formula & case & method & remark & result \\
\hline
a-Si3N4 slab terminated by NH2 (4.3 nm⁻²) and NH (4.3 nm⁻²) & reaction Ru(tmm)(CO)3 → Ru(tmm)(CO)2* + CO (Ru(tmm)(CO)3 = tricarbonyl(trimethylenemethane)ruthenium) at a full inhibitor layer of CF3COOH (bound by CF3COOH + NH2* → C2O2F3* + NH3; 3.4 per nm²), 1.16 nm² supercell & r2SCAN+rVV10 & one patch of a glass that a learned potential made; the slab has a lower form & partial charge of the reacting N atom at the transition state from Bader analysis -1.96 e; partial charge of the reacting Ru atom at the transition state from Bader analysis 0.84 e; partial charge of the reacting C atom at the transition state from Bader analysis 1.12 e \\
surface-fluorinated monoclinic ZrO2(-111) (F coverage: 18.0 atoms/nm²) & reaction Zr* + 4 F* + CH4(g) → Zr vacancy + ZrF3(CH3)(g) + HF(g) at a top Zr atom (originally bonded to already come out onto the surface, 6.4 Å from its site, and has 6 F), after surface restructuring, in a cell of 1.33 nm² & r2SCAN+rVV10 & this method missed its lab check on which materials etch; the surface has many rebuilt forms, and lower ones may exist; the surface is metastable, as it has a lower form & overall reaction energy per atom removed 4.92 eV \\
wurtzite Al0.75Sc0.25N with Ga on 8.33% of the cation sites & (0001) film at +3% biaxial strain, one quasi-random Al32Sc12Ga4N48 cell & LDA & the same calculation in r2SCAN+rVV10 missed its lab check & basal-plane high-frequency permittivity ε∞,11, 3 ∥ c 5.33; high-frequency relative permittivity ε∞ along c 5.64 \\
gas-phase reaction ZrMe4 + H2O → ZrMe3(OH) + CH4 & - & r2SCAN-D4//PBE0-D3(BJ) & not checked against measurements & molar enthalpy of reaction, Δ_rH_m, at 298 K -186.0 kJ mol⁻¹ \\